DFT results

| Formula | Space group | System | Theory | Result |
|---|---|---|---|---|
| orthorhombic silicon diarsenide | - | conduction electrons | HSE06 + spin-orbit coupling | largest ratio of power factor to scattering time at room temperature with a thermopower of at least 100 μV/K in magnitude 13 ×10¹⁰ W/(m K² s) |
| Ba2HoSbO6 | Fm-3m | holes | r²SCAN + spin-orbit coupling | maximum PF/τ at room temperature 34 ×10¹⁰ W/(m K² s); maximum PF/τ at 600 K 58 ×10¹⁰ W/(m K² s); maximum PF/τ at 900 K 67 ×10¹⁰ W/(m K² s) |
| monoclinic CdCu<sub>2</sub>GeTe<sub>3</sub>Se | Cm, monoclinic | p-type conduction | HSE06 + spin-orbit coupling | largest ratio of power factor to scattering time at room temperature with a thermopower of at least 100 μV/K in magnitude 4.2 ×10¹⁰ W/(m K² s); largest ratio of power factor to scattering time at 600 K with a thermopower of at least 100 μV/K in magnitude 17 ×10¹⁰ W/(m K² s); largest ratio of power factor to scattering time at 900 K with a thermopower of at least 100 μV/K in magnitude 36 ×10¹⁰ W/(m K² s) |
| rhombohedral Zn<sub>4</sub>KP<sub>3</sub> | R-3m, rhombohedral | conduction electrons | HSE06 + spin-orbit coupling | maximum PF/τ at room temperature 33 ×10¹⁰ W/(m K² s); maximum PF/τ at 600 K 65 ×10¹⁰ W/(m K² s); maximum PF/τ at 900 K 92 ×10¹⁰ W/(m K² s) |